First-principles data

compound; space group; theory; energy at which direct absorption first reaches 1 per micrometre [eV]; calculated absorption edge offset above Eg [eV]; energy at which direct absorption first reaches 10 per micrometre [eV]; absorption coefficient at 589 nm from direct transitions [per μm]; limiting efficiency of a 0.5-micrometre-thick solar cell based on the direct absorption spectrum [%]
C19H17Cl2PPd; No. 2; r2SCAN+rVV10 shifted to the HSE06 gap; 3.61; 0.15; 3.77; 0.00; 0.8
BaUZrO6; P-31c; r2SCAN shifted to the HSE06 gap; 4.28; 0.18; 4.92; 0.00; 0.0